{"formula": "cubic AlRh", "sg": "Pm3̄m, no. 221", "case": "[001](110) slip, εzz = +3% (z ∥ plane normal), enthalpy at the corresponding fixed σzz", "xc": "LDA on r2SCAN geometries", "remark": "not checked against measurements", "γ_usf with in-plane atomic positions held fixed and relaxation along the plane normal [mJ/m²]": 1232}
{"formula": "cubic InSb", "sg": "F4̄3m, no. 216", "case": "1/2[11̄0](111) slip, slip between the closely spaced atomic planes (glide set)", "xc": "DFT-r2SCAN", "remark": "not checked against measurements", "γ_usf with in-plane atomic positions held fixed and relaxation along the plane normal [mJ/m²]": 2246, "u_max/u_slip on the γ-line, with relaxation only perpendicular to the slip plane": 0.5, "peak restoring shear stress from the GSFE curve, normal-only relaxation [GPa]": 19.80}
{"formula": "hexagonal CSi", "sg": "P6₃mc, no. 186", "case": "1/3[1̄100](0001) slip, 4H, glide-set plane", "xc": "LDA on r2SCAN geometries", "remark": "not checked against measurements", "γ_usf with in-plane atomic positions held fixed and relaxation along the plane normal [mJ/m²]": 3097, "generalised stacking fault energy at complete slip, with relaxation restricted to the normal direction [mJ/m²]": 20.5}
{"formula": "cubic TeZn", "sg": "F4̄3m, no. 216", "case": "1/2[11̄0](111) slip, shuffle-type slip, interplanar direction extended by 3%, energy counted with the work against the fixed normal stress", "xc": "LDA on r2SCAN geometries", "remark": "not checked against measurements", "unstable stacking-fault energy, also relaxed sideways [mJ/m²]": 703}
{"formula": "cubic AsB", "sg": "F4̄3m, no. 216", "case": "1/2[11̄0](111) slip, slip between the closely spaced atomic planes (glide set)", "xc": "HSE06 on r2SCAN geometries", "remark": "not checked against measurements", "unstable stacking-fault energy, also relaxed sideways [mJ/m²]": 2614}
{"formula": "Os", "sg": "P63/mmc", "case": "slip by 1/3[1-100] on (0001), under 3% tensile strain along the plane's normal, counting the work against that constant stress", "xc": "DFT-r2SCAN", "remark": "not checked against measurements", "γ_usf with in-plane atomic positions held fixed and relaxation along the plane normal [mJ/m²]": 1033, "u_max/u_slip on the γ-line, with relaxation only perpendicular to the slip plane": 0.54, "peak restoring shear stress from the GSFE curve, normal-only relaxation [GPa]": 20.22, "generalised stacking fault energy at complete slip, with relaxation restricted to the normal direction [mJ/m²]": 621}
{"formula": "TiN", "sg": "Fm-3m", "case": "slip by 1/2[1-10] on (111)", "xc": "DFT-r2SCAN", "remark": "not checked against measurements", "γ_usf with in-plane atomic positions held fixed and relaxation along the plane normal [mJ/m²]": 2407, "u_max/u_slip on the γ-line, with relaxation only perpendicular to the slip plane": 0.5, "peak restoring shear stress from the GSFE curve, normal-only relaxation [GPa]": 33.18}
{"formula": "hexagonal InN", "sg": "P6₃mc, no. 186", "case": "1/3[1̄21̄0](101̄0) slip, slip between atomic layers 2.04 Å apart, 2% in-plane biaxial compression", "xc": "DFT-r2SCAN", "remark": "not checked against measurements", "γ_usf with in-plane atomic positions held fixed and relaxation along the plane normal [mJ/m²]": 1290, "u_max/u_slip on the γ-line, with relaxation only perpendicular to the slip plane": 0.5, "peak restoring shear stress from the GSFE curve, normal-only relaxation [GPa]": 12.19}